Computed values

With PBEsol, we obtain for a Se atom occupying a Cl lattice site in Cs4F2ICl (space group P4/m, tetragonal) (site fraction 1/4) a total spin moment per cell of 0.999 μB and a max. atomic spin moment m_s of 0.741 μB.
With PBE, we obtain for a Cd atom occupying an Al lattice site (site 1 of 2) in Al2TaNbO8 (space group Cm, monoclinic) (site fraction 1/6) a total spin moment per cell of 1 μB and a max. atomic spin moment m_s of 0.350 μB.
With SevenNet-0 (machine-learned potential), we obtain for a neutral missing Si atom in FeB-type hafnium monosilicide (silicon-rich, 32 atoms/cell) an E_f of 2.1 eV.
Calculations on a (1 1 1)-oriented surface of copper (Cu) (8.4 Å thick) with LDA yield a specific surface energy of 1.8 J m-2. Experimentally, Cu (Fm-3m) has a mean surface energy of 1.725 J/m² (crystal-vapor).
With PBE, we obtain for the (010) surface of Ni2GeSi (space group Pmc21) (16.9 Å film) a vacuum work function of 4.1 eV.
With PBE, we obtain for a thortveitite-type cadmium diarsenate(1 1 0) slab (space group C2/m, monoclinic) (16.7 Å thick) a mean NN distance of 1.824 angstrom, a film thickness measured between the outermost atomic centers of 15.75 angstrom and a minimum atomic pair distance r_min of 1.710 angstrom.
Calculations on a GeSi4C(0 1 0) slab (space group Imm2, orthorhombic) (5.4 Å thick) with LDA yield a mean NN distance of 2.116 angstrom, a film thickness measured between the outermost atomic centers of 4.490 angstrom and a minimum atomic pair distance r_min of 1.868 angstrom.
With PBE, we obtain for a Zn atom occupying a Si lattice site (14-fold site) in TiNbSi4 (space group F222, orthorhombic) (6.25% Zn substitution) a density of states within about 0.4 eV of the Fermi energy of 0.283 states/eV per atom.